At the PBEsol level, the (100) face of ordered Al0.5Ga0.5N [#115] (7.9 Å film) shows an E_vac − E_CBM of 3.78 eV.
According to r2SCAN, a neutral germanium vacancy (V_{Ge}) (4-fold site) in gamma-Ge3N4 (28-atom cell, Ge-rich) has an E_f of 8.51 eV.
At the PBE level, YMn6Sn5Ge [#187] shows a mean atomic volume of 17.3 Å3/atom.
At the vdW-DF level, ordered Hf0.25Zr0.75N [#187] shows a density of states N(E) averaged over approximately EF ± 0.2 eV of 0.285 states/eV per atom.
According to PBE, In2Bi [P63/mmc] has an a of 5.499 Å, a unit-cell edge length c of 6.754 Å, a ρ_calc of 8.236 g/cm3, a mean distance to the closest neighbouring atom of 3.242 Å and a shortest interatomic distance of 3.175 Å. Measurements on it find a = 5.496, c = 6.579 Å (C7).
At the PBE level, the (001) face of WMo2Si6 [#21] (6.6 Å film) shows a work function Φ of 4.30 eV.
According to PBEsol, ordered Hf0.5Zr0.5O2 [#4] has an a of 5.103 Å, a cell length b of 5.187 Å, a unit-cell edge length c of 5.269 Å, a ρ_calc of 8.059 g/cm3, a mean distance to the closest neighbouring atom of 2.075 Å and a cell angle beta (conventional cell) of 99.58 deg.
At the PET-OMat-S (machine-learned potential) level, a neutral Cu interstitial in NbWSe3Te [P3m1] (24-atom cell, from the pure elements) (remark: doubtful: it includes the strain energy of another functional's geometry) shows an E_f of 0.74 eV.
According to PBE+rVV10L, the (010) surface of GeSi2 [Imm2] (17.7 Å film, hydrogen-capped) has an E_vac − E_CBM of 3.79 eV.
According to PBEsol, ordered Ge0.5Si0.5O2 [#82] has a calculated max. energy gap near EF of 4.602 eV and a calculated E_LUMO − E_HOMO of 4.602 eV.
At the TPSS level, a 2D slab of rhombohedral CrBr3 (2 layers) shows a highest spin magnetic moment among all atomic sites of 2.936 μ_B.
According to PBEsol, Fe2PtNi [#47] has a mean atomic volume of 12.2 Å3/atom.
At the PBE level, ZnInGaTe4 [#82] shows a hole effective mass (harmonic mean over directions) of 0.196 m_0, an ω_max(Γ) of the simulation cell of 199.0 cm-1 and an E_mix (ref. ZnIn2Te4 and ZnGa2Te4, both I-4) of 2.106 meV atom⁻¹.
At the PET-OMAD-S (machine-learned potential) level, Au2TlGa3 [#42] shows a Debye temperature (elastic) of 146.6 K.
According to LDA, indium on the silicon site (In_{Si}) in wurtzite Si0.5Ge0.5 [#186] (12.5% In) has an a of 3.899 Å, a unit-cell edge length c of 6.532 Å, an average nearest-neighbor distance at the 4-coordinate dopant site of 2.540 Å and a volume change per atom of 3.276 %.
At the PBEsol level, neutral antisite hafnium on the zirconium sublattice (Hf_{Zr}) in HfZrCN [#166] (32-atom cell) shows an average nearest-neighbor outward relaxation at the defect site of -0.021 Å and a maximum change in position of a host atom of 0.028 Å.
According to PET-MAD-S 1.6+D3(BJ) (machine-learned potential), beta-MgCl2 [#164] has an incompressibility of 26 GPa.
According to PBE0@PBE, arsenic on the oxygen site (As_{O}) (next to 3 Si) in ordered Sn0.25Si0.75O2 [#65] (1 in 32) has a calculated E_LUMO − E_HOMO of 2.725 eV, a cell spin magnetic moment of 1 μ_B and a highest spin magnetic moment among all atomic sites of 0.363 μ_B.
According to PET-OMat-S (machine-learned potential), Na3LiBr3Cl [R3m] has a polycrystalline shear wave velocity of 1.270 km/s and a Debye temperature (elastic) of 134.8 K.
According to r2SCAN, Li2O [#225] has a ΔEf of -2.04 eV atom⁻¹. As measured, Li2O (Fm-3m) has a formation enthalpy of -143.1 kcal/mol, or -2.068 eV/atom (298.15 K).
According to SevenNet-l3i5+D3(BJ) (machine-learned potential), a neutral Sb-on-Bi antisite in BiSbS3 [C2] (30-atom cell, from the pure elements) has an E_f of 0.24 eV.
According to PBEsol, a neutral magnesium vacancy (V_{Mg}) (next to 2 In and 10 Mg) in Mg5In [#189] (36-atom cell, Mg-rich) has an E_f of 0.72 eV.
At the PET-OMAD-S (machine-learned potential) level, neutral lithium in an interstitial position (Li_{i}) in ordered Sn0.25Si0.25Ge0.5 [#25] (32-atom cell, from the pure elements) shows an E_f of -0.31 eV.
At the rev-vdW-DF2 level, a 2D slab of CrSBr [#59] (2 layers) shows a VBM depth below vacuum of 5.88 eV.
At the PBE level, the (11-20) face of ScNbCo2Sb2 [#160] (8.3 Å film) shows an E_vac − E_CBM of 3.97 eV.
According to SevenNet-0 (machine-learned potential), the (001) face of rock-salt PbSe [#225] (18.3 Å film) has a surface energy σ of 0.14 J/m2.
At the LDA level, the (100) face of ordered Sn0.5Si0.5O2 [#113] (4.5 Å film) shows a VBM depth below vacuum of 8.10 eV.
According to r2SCAN, a (001)-oriented slab of WSi2 (about 12 Å thick) has a work function Φ of 4.59 eV.
At the PBE+D3(BJ) level, neutral antisite sulfur on the selenium sublattice (S_{Se}) in ordered ZnTe0.5Se0.25S0.25 [#111] (32-atom cell, from the pure elements) (remark: doubtful: it includes the strain energy of another functional's geometry) shows an E_f of -0.41 eV.
According to PBEsol, the (100) face of ordered W0.5Mo0.5O2 [#65] (13.9 Å film) has a density of states N(E) averaged over approximately EF ± 0.2 eV of 0.396 states/eV per atom.
According to PBE, W5Re2 [C2/m] (remark: doubtful: it includes the strain energy of another functional's geometry) has a ΔEf of 0.09 eV atom⁻¹.
At the SCAN level, the (001) surface of rock-salt YbS [Fm-3m] (14.1 Å film) (remark: doubtful: it includes the strain energy of another functional's geometry) shows a surface energy σ of 0.64 J/m2.